{"formula": "antipolar Pbca phase of ZrO2", "case": "coherent with the (101) plane of the polar phase at +3% biaxial strain, in its own most stable orientation", "xc": "r2SCAN+rVV10", "remark": "not checked against measurements", "smallest pseudocubic lattice constant [Å]": 5.126, "length of the middle pseudocubic axis [Å]": 5.171, "largest of the three pseudocubic cell lengths [Å]": 5.213}
{"formula": "4H-SiC", "sg": "P63mc", "case": "vanadium (V, which isn't a vacancy) on Si's site next to a vacancy of Si, on the hexagonal site of Si and the quasi-cubic site of Si, net spin 1 μB at charge -2 and 0 μB at charge -3", "xc": "DD-r2SCAN", "remark": "the spin is unsure; may be a broken-symmetry spin state; such values missed their lab check", "vertical emission energy for radiative capture of an electron by the defect in charge state -2 [eV]": 0.36, "vertical photoionization energy for electron emission from charge state -3 [eV]": 1.11, "vertical transition energy for radiative hole capture, initial charge state -3 [eV]": 2.39, "E_abs for hole photoemission to the valence band from q = -2 (vertical) [eV]": 3.14}
{"formula": "a-In-Ga-O (cation ratio In:Ga = 3:1)", "case": "In atom (bonded to 5 O; to 6 O without the defect; 3.80 Å from the defect) at interstitial H (charge -1; as a hydroxyl; nearest metals Ga at 2.3 Å, Ga at 2.4 Å, In at 2.8 Å, In at 3.0 Å and In at 3.1 Å)", "xc": "DFT-r2SCAN", "remark": "such values missed their lab check, which had only other elements; a learned potential made the glass; it may ionize in a larger cell; metals trap two of the electrons, and in HSE06 such forms are almost never as stable as charge +1", "¹¹⁵In quadrupolar coupling constant C_Q [MHz]": 275, "asymmetry parameter η of the electric field gradient tensor": 0.05}
{"formula": "Hf at the coincidence interface of Cu(111) with Al-terminated α-Al2O3(0001)", "case": "one solute atom per 0.72 nm², matched at 13:4 surface cells, rotated by 13.9°, Al2O3 strained by -4.2% and -4.2%", "xc": "DFT-PBEsol", "remark": "not checked against measurements; an idealized interface, with no sites tried inside the Al2O3; the cell's two interfaces act on each other across the thin layer", "segregation energy at the most stable site, relative to a substitutional site in bulk Cu (negative = favorable segregation) [eV]": -2.16}
{"formula": "isolated Bi(ads) at step B (triangular microfacet) of Ir(111)", "xc": "transition-state theory on r2SCAN+rVV10", "remark": "this method missed its lab check on barriers", "ledge-diffusion hop rate per path along the step bottom at 25 °C [s⁻¹]": 33, "ledge-diffusion hop rate per path along the step bottom at 100 °C [s⁻¹]": 4300, "ledge-diffusion hop rate per path along the step bottom at 250 °C [s⁻¹]": 1.1e+06, "ledge-diffusion hop rate per path along the step bottom at 400 °C [s⁻¹]": 2.4e+07}
{"formula": "In2O3", "sg": "Ia-3", "case": "bixbyite-type structure, in tension along [110], other stresses relaxed", "xc": "RPBE", "true tensile stress at 13.8% strain [GPa]": 11.7, "true tensile stress at 14.4% strain [GPa]": 11.6, "true tensile stress at 15% strain [GPa]": 11.1}
{"formula": "a free-standing (-111) film of 6 cation layers cut from monoclinic (P21/c) ZrO2", "case": "bare, doped with 1 Ce for Zr per 44 Å² cell, dopants in the second cation layer", "xc": "PBEsol on r2SCAN+rVV10 geometries", "remark": "not checked against measurements", "doping energy per Ce atom, fluorite CeO2 source and m-ZrO2 sink [eV per Ce]": 0.727, "E_vac offset change vs. undoped film (dopant-side face − far face) [eV]": -0.02}
{"formula": "Ti", "sg": "P63/mmc", "case": "freestanding 5.1 nm (0001) film, 22-layer slab", "xc": "DFT-r2SCAN", "remark": "magnetic here, unlike the bulk, perhaps spuriously", "relaxed interlayer spacing d_1,2 (layers numbered from the top) [Å]": 2.197, "relaxed interlayer spacing d_2,3 (layers numbered from the top) [Å]": 2.404, "relaxed interlayer spacing d_3,4 (layers numbered from the top) [Å]": 2.285}
{"formula": "indium aluminum arsenide (In3AlAs4)", "sg": "P-43m", "case": "vanadium atom occupying an Al lattice site, ordered phase of the alloy", "xc": "DD-RSH-CAM", "remark": "spin-orbit coupling matters here, and is left out; less sure for a partly filled d or f shell; this method missed its lab check", "acceptor ionization energy (0/-) [eV]": 1.02, "(0/-) level's depth below the conduction band minimum [eV]": 0.13}
{"formula": "α-cristobalite SiO2(101) with 4.9 single silanols per nm²", "case": "band of the Si-O stretch of OH bonded to Si (mixed with the motion of the slab's own bonds; bend of OH bonded to Si; the higher in wavenumber of 2 such; 2 modes per cell) at the reacting site after the step O-H* + SiMe2(NMe2)2 → O-SiMe2(NMe2)* + HNMe2, 1.6 nm² cell", "xc": "r2SCAN+rVV10", "remark": "such values missed their lab check in r2SCAN+rVV10; the product may have lower forms", "harmonic vibrational frequency (intensity-weighted average) [cm^-1]": 969}
{"formula": "GaF3(01-12) at its sixfold site", "case": "reaction Ga(HCOO)* + 2 F* → Ga vacancy + GaF2(HCOO)(g) at a top Ga atom (originally bonded to 6 F), 2.01 nm² cell", "xc": "r2SCAN+rVV10", "remark": "not checked against measurements; a state may be metastable", "E_des of the etch product [eV]": 5.34}
{"formula": "amorphous Ga-Zn oxide (Ga:Zn = 5:1)", "case": "Ga atom (neighbours O at 1.87, 1.89, 1.99, 2.04 and 2.09 Å; nearest metal Ga at 2.80 Å; 2.22 Å from the defect) at an O vacancy holding two H (charge +1; as two H on metals; the missing O was bonded to 2 Ga and 1 Zn; nearest metals Ga at 1.8 Å, Ga at 2.2 Å, Zn at 2.3 Å, Ga at 2.9 Å and Ga at 3.2 Å)", "xc": "DFT-r2SCAN", "remark": "a learned potential made the glass; the structure isn't a minimum in HSE06; this method's Ga and In couplings were 30 to 70% too small in two measured radicals; the isotropic part lacks core polarization; this form is never the stable one in HSE06", "isotropic average Tr(A)/3 of the ⁶⁹Ga hyperfine tensor [MHz]": -11.3, "⁶⁹Ga principal hyperfine coupling (smallest in magnitude) [MHz]": -8.3, "principal ⁶⁹Ga hyperfine coupling constant of intermediate magnitude [MHz]": -12.4, "largest-magnitude principal component of the gallium-69 hyperfine interaction [MHz]": -13.3}
{"formula": "tetragonal (P42/nmc) Hf0.5Zr0.5O2 co-doped with 3.12 at.% Ga and 3.12 at.% P (cation basis)", "case": "zero stress, one Hf15Zr15GaPO64 special quasirandom structure (SQS)", "xc": "DFT-PBEsol", "remark": "the same calculation in r2SCAN+rVV10 missed its lab check", "relative energy (polar Pca2_1 phase = 0) [meV per formula unit]": -26.3}
{"formula": "bare β-Si3N4 (0001) surface", "case": "C atom (bonded to 3 H and C; C-C 1.53 Å) of intact adsorbed Ru(EtCp)2, adsorption density 0.67 nm⁻²", "xc": "PBEsol ΔSCF on r2SCAN+rVV10 geometries", "remark": "not checked against measurements; the surface is metastable, as it has a lower form; partly dissociated, with a bond stretched by over 18%", "core-level C 1s binding-energy shift (relative to C bonded to 3 H and C in gaseous Ru(EtCp)2) [eV]": 0.16}
{"formula": "S vacancy near the interface of a-Al2O3 on ML MoS2", "case": "depth 1.5 Å in the MoS2 monolayer from interface 1, 3 Mo neighbours", "xc": "HSE06+D3(BJ)", "remark": "one site in one model; this method missed its lab check", "Et − EV (+1/0, ML MoS2) [eV]": 0.11, "(+1/0) transition level below the conduction band minimum of monolayer MoS2 [eV]": 2.01, "thermodynamic transition level ε(+1/0) relative to the valence band maximum of amorphous Al2O3 [eV]": 0.65, "CTL (+1/0) depth below the a-Al2O3 CBM [eV]": 4.79}
{"formula": "h-BN-like ZnS with 33.3% Cd substitution on the cation sublattice, layers constrained to be planar", "case": "zero stress, one Zn32Cd16S48 special quasirandom structure (SQS)", "xc": "DFT-PBEsol", "remark": "not checked against measurements", "total energy difference with respect to the wurtzite phase [meV per formula unit]": 286.8}
{"formula": "Ni substituting for Al at the Σ3 (111)[1-10] symmetric tilt grain boundary in CsCl-type RuAl", "case": "1.62 solute atoms per nm²", "xc": "DFT-r2SCAN", "nearest-neighbour Ni–Ru spacing (minimum) [Å]": 2.47, "nearest-neighbour Ni–Al spacing (minimum) [Å]": 3.03, "Bader-analysis charge state of the nickel solute (negative = electrons gained) [e]": 0.03, "change in grain boundary normal expansion with respect to the clean boundary [Å]": -0.03, "μ(Ni solute) [μ_B]": -0.02}
{"formula": "a-InGaZnO (In:Ga:Zn = 1:2:1)", "case": "O atom (neighbours Ga at 1.79 Å (which has 3 O), Ga at 1.87 Å (4 O), Zn at 2.01 Å (4 O); 3.62 Å from the defect) at an O vacancy (charge +2; the missing O was bonded to 1 In, 1 Ga and 1 Zn; nearest metals In at 2.1 Å, Zn at 2.3 Å, Ga at 2.6 Å, Ga at 3.7 Å and Ga at 3.9 Å)", "xc": "r2SCAN with half a core hole", "remark": "such values missed their lab check; a learned potential made the glass", "O K-edge XAS onset shift vs. the same atom in the defect-free structure [eV]": -0.80, "E_centroid(with defect) − E_centroid(without defect) for the same atom's O K-edge absorption [eV]": -0.28}
{"formula": "Si(111), with one Cl on each top Si atom", "case": "recoil ejection of Si from the surface, kick along the outward normal to the Si atom, which has 4 Si-Si bonds to the surface and lies 2.83 Å below the highest atom, 1.15 nm² cell at 0 K", "xc": "r2SCAN+rVV10 on r2SCAN geometries", "remark": "the same calculation in r2SCAN missed its lab check on differences between elements' cohesive energies", "unrelaxed removal energy of neutral Si (all atoms fixed) [eV]": 9.10}
{"formula": "wurtzite-type GaN with strontium substituted on 25% and silicon on 25% of the cation sites", "case": "zero external stress, random alloy modelled by one Ga24Sr12Si12N48 SQS, no domain walls", "xc": "r2SCAN+rVV10", "remark": "functionals disagree widely", "clamped-ion piezoelectric constant e33 [C/m²]": -0.65, "internal-strain part of the piezoelectric stress constant e33 [C/m²]": 1.01}
{"formula": "hydroxylated monoclinic HfO2(-111) surface (2.3 terminal OH/nm², 2.3 bridging OH/nm²)", "case": "F atom (bonded to Hf of the surface) of reacted ClF3 (split into ClF2 (on Hf) and F (on Hf)), adsorption density 0.76 nm⁻²", "xc": "r2SCAN ΔSCF on r2SCAN+rVV10 geometries", "remark": "not checked against measurements; other products may be lower", "core-level F 1s binding-energy shift relative to F bonded to Cl in gaseous ClF3, a mean over 3 such atoms [eV]": -4.26, "initial-state contribution to the F 1s core-level shift relative to F bonded to Cl in gaseous ClF3, a mean over 3 such atoms [eV]": -2.72, "final-state effect on the F 1s BE shift, referenced to F bonded to Cl in the gas-phase ClF3 molecule (average of 3 such atoms) [eV]": -1.54}
{"formula": "HfO2/SiO2/(001) Si heterostructure", "case": "Si atom (bonded to 1 O at 1.69 Å and 3 Si at 2.34 to 2.54 Å; 1.3 Å from the defect's centre; 0.5 Å into the Si from the Si/SiO2 interface at the channel's lower face) at an O vacancy (charge 0; 0.2 Å into the Si from the Si/SiO2 interface at the channel's lower face) in a stack", "xc": "PBEsol ΔSCF on HSE06 geometries", "remark": "atoms' shifts narrowly missed their lab check; one small model of the interface; the frozen core made Si's shifts 12% too large in test molecules", "ΔBE(Si 2p) vs. the interior mean of defect-free Si [eV]": 1.12, "initial-state part of ΔEB(Si 2p) w.r.t. the mean EB of interior sites in the Si with the defect absent [eV]": 0.89, "Si 2p BE shift due to core-hole screening, relative to the mean line inside the Si in the absence of the defect [eV]": 0.23}
{"formula": "a-InGaZnO (In:Ga:Zn = 2:1:3)", "case": "Ga atom (bonded to 4 O; 3.82 Å from the defect) at an O vacancy (charge 0; the missing O was bonded to 1 In and 2 Zn; nearest metals Zn at 1.2 Å, In at 1.8 Å, Zn at 2.5 Å, Zn at 3.3 Å and Zn at 3.3 Å)", "xc": "DFT-r2SCAN", "remark": "such values missed their lab check; a learned potential made the glass", "⁷¹Ga quadrupolar coupling constant C_Q [MHz]": -12.6, "asymmetry parameter η of the electric field gradient tensor": 0.56}
{"formula": "bare Ta(110)", "case": "ordered monolayer of the carboxylic acid C7H5F9O2 (R-COOH → RCOO* + ½ H2, R = 1H,1H,2H,2H-perfluorohexyl)", "xc": "optB88-vdW on rev-vdW-DF2 geometries", "remark": "this kind of calculation missed its lab check; at one density or more, a carboxylate has bent over, and binds through its carbon too", "surface coverage that minimizes the energy per molecule (out of 2.61, 3.26 and 3.72) [molecules/nm²]": 3.26}